Calculated properties

At the PET-OMat-S (machine-learned potential) level, BrCo2N (P3m1) shows a volume of 14.2 Å^3/atom.